zinc(II) oxide (ZnO), complex of Zn-site Cu and a vacant Zn site, charge -1, spin 1, about Cs symmetry, nucleus: Cu with 4 O at 1.82 to 1.93 Å, part of the defect and with the most spin
functional: DD-PBE0 on HSE06 geometries
remark: not checked against measurements; rough, as it's sensitive to the k-mesh
e²Qq/h for ⁶³Cu: 65.2 MHz

a-HfO2 slab with 6.7 surface OH per nm², reaction Ru(tmm)(CO)3 → Ru(tmm)(CO)2* + CO (Ru(tmm)(CO)3 = tricarbonyl(trimethylenemethane)ruthenium) at a full inhibitor layer of (dimethylamino)trimethylsilane (bound by SiMe3(NMe2) + H* → SiC3H9* + C2H7N; 2.5 per nm²), less one molecule per cell,, 1.19 nm² cell, gas at 10 Pa
functional: transition-state theory on ωB97M-V//r²SCAN+rVV10
remark: not checked against measurements; an unconfirmed saddle; one patch of a glass that a learned potential made; the top may be a constrained point on the way into the layer; with estimated vibrations
lg(r_net / s⁻¹) per site, competing pathways excluded, T = 150 °C: -12.1
lg(r_net / s⁻¹) per site, competing pathways excluded, T = 250 °C: -10.1
lg(r_net / s⁻¹) per site, competing pathways excluded, T = 350 °C: -8.7

amorphous In-Ga-Zn oxide (In:Ga:Zn = 1:1:4), O atom (bonded to 1 Ga and 3 Zn; 2.92 Å from the defect) at an O vacancy holding one H (charge +1; as H on metal; the missing O was bonded to 4 Zn; nearest metals Zn at 1.9 Å, Zn at 2.1 Å, Zn at 2.4 Å, Zn at 2.8 Å and Zn at 2.9 Å)
functional: HSE06 on r²SCAN geometries
remark: such values missed their lab check; a learned potential made the glass
¹⁷O QCC (C_Q): 2.35 MHz

a-Al2O3 slab with 7.2 surface OH per nm², reaction [CHO2]* + MoCl5 → Cl* + [CHO2]MoCl4* at a full inhibitor layer of HCOOH (bound by HCOOH + OH* → CHO2* + H2O; 4.5 per nm²), less one molecule per cell,, 1.11 nm² cell, gas at 10 Pa
functional: transition-state theory on optB88-vdW//r²SCAN+rVV10
remark: not checked against measurements; one patch of a glass that a learned potential made; other bonds change too; the product can fall back, so it assumes a further step that takes 1 s; the slab has a lower form; with estimated vibrations
lg(r_net / s⁻¹) per site, competing pathways excluded, T = 250 °C: -12.3
lg(r_net / s⁻¹) per site, competing pathways excluded, T = 400 °C: -11.3
lg(r_net / s⁻¹) per site, competing pathways excluded, T = 550 °C: -11.7

Bi at the Σ9 (221)[1-10] symmetric tilt grain boundary in fcc Au, one solute atom per 0.77 nm²
functional: DFT-PBEsol
remark: the same calculation in r2SCAN missed its lab check
minimum segregation energy over all sites, relative to a substitutional site in bulk Au (negative if bound): -0.60 eV

cubic copper (Cu) (Fm-3m), kink in the {100}-microfaceted close-packed step (A step) on the (111) surface, unreconstructed, from the vicinal (9 7 13) surface with kinks 6.3 Å apart and terraces 8.5 Å wide, for the Cu atom with 11 neighbours within 3.03 Å
functional: DFT-PBEsol
z − z_bulk (z along the outward normal of the vicinal surface): 0.03 angstrom
mean bond strain with respect to the bulk crystal: -0.2 %
centre of the occupied d band (ε_d − E_F): -2.82 eV

gaseous HfEt(NMe2), name: (dimethylamido)(ethyl)hafnium
functional: binary-encounter-Bethe (BEB) theory on Hartree-Fock orbitals with an ωB97M-V threshold
remark: not checked against measurements; Hartree-Fock's electronic state may differ from DFT's; the spin-orbit correction may lower a closed shell slightly too much
50 eV total electron ionisation (EI) cross-section: 18.6 Å²
70 eV total electron ionisation (EI) cross-section: 19.2 Å²
100 eV total electron ionisation (EI) cross-section: 18.3 Å²
200 eV total electron ionisation (EI) cross-section: 14.2 Å²
500 eV total electron ionisation (EI) cross-section: 8.20 Å²
1000 eV total electron ionisation (EI) cross-section: 4.94 Å²

amorphous phase of InGaZnO4 (3 K/ps quench), O atom (neighbours In at 2.02 Å (which has 5 O), In at 2.05 Å (5 O), In at 2.17 Å (5 O); 2.24 Å from the defect) at an O vacancy (charge +2; the missing O was bonded to 3 In; nearest metals In at 2.3 Å, In at 2.6 Å, In at 2.7 Å, Ga at 2.8 Å and Ga at 3.1 Å)
functional: r²SCAN with half a core hole
remark: such values missed their lab check; a learned potential made the glass
O K-edge XANES onset shift (same atom, with defect minus without): -0.16 eV
O K-edge absorption centroid shift relative to the same atom without the defect: -0.09 eV

Mo(110) (bare) against a-Si3N4 terminated by NH2 at 4.3 per nm² and NH at 4.3 per nm², initial uptake of MoCl5 after the inhibitor butyl(dimethylamino)dimethylsilane (100 Pa; a full layer wherever it stays), precursor at 10 Pa
functional: transition-state theory on optB88-vdW//r²SCAN+rVV10 (no better than guessing on published processes)
remark: r2SCAN+rVV10 missed its lab check on sticking probabilities; first steps on ideal surfaces, not a film's selectivity; one patch of a glass that a learned potential made; the slab has a lower form; this approach missed its lab check on selectivity; uptake on Mo(110) is rough; uptake on Si3N4 may be too high
orders of magnitude by which uptake on Mo(110) is faster than on Si3N4 at 250 °C: 0.0
orders of magnitude by which uptake on Mo(110) is faster than on Si3N4 at 400 °C: 0.0
orders of magnitude by which uptake on Mo(110) is faster than on Si3N4 at 550 °C: 0.4

gas-phase reaction Ru(tBu-amd)2(CO)2 + NH3 → Ru(NH2)(tBu-amd)(CO)2 + HtBu-amd, tBu-amd: N,N'-di-tert-butylacetamidinato
functional: transition-state theory on ωB97M-V//PBE0-D3(BJ)
remark: not checked against measurements; the saddle lies below the separated products; the barrier from the reactants' complex may be much higher
log10 of the reaction frequency per molecule (s⁻¹) in 100 Pa of co-reactant at 200 °C: -6.6
log10 of the reaction frequency per molecule (s⁻¹) in 100 Pa of co-reactant at 300 °C: -5.1
log10 of the reaction frequency per molecule (s⁻¹) in 100 Pa of co-reactant at 400 °C: -4.1

surface reaction CH3C(CH)O_ads → CH3CCH_ads + O_ads on NiSi(111), Ni/Si termination
functional: harmonic transition-state theory on RPBE//rev-vdW-DF2
log10 of the forward rate constant in s⁻¹ at 200 °C: -1.1
log10 of the forward rate constant in s⁻¹ at 300 °C: 1.2
log10 of the forward rate constant in s⁻¹ at 400 °C: 2.8
log10 of the backward rate constant in site⁻¹ s⁻¹ at 300 °C and unit coverages: -4.5

two H at a single O vacancy site in amorphous In Ga oxide with In and Ga in the atomic ratio 1:1, mean over sites
functional: HISS
remark: a learned potential made the glass; not checked against measurements
transition level ε(+2/0) measured down from the CBM: -0.07 eV
E_C − ε(+2/0) after any downhill hop in each charge state: -0.04 eV